When the band of the Si-O stretch of OH bonded to Hf and Si (one mode per cell) at the reacting site before the step O-HfCl3* + iPrOH → O-HfCl2(OiPr)* + HCl (earlier: HfCl4 binds at O-H and loses Cl as HCl) on α-cristobalite SiO₂(101) slab bearing 4.9 single silanols (≡Si-OH) per square nanometer of surface (supercell cross-section 1.6 nm²) is calculated with r²SCAN+rVV10 (remark: not checked against measurements; less sure, as it couples to atoms that were held), the infrared intensity (per cell, field normal to the surface) is 40 km/mol.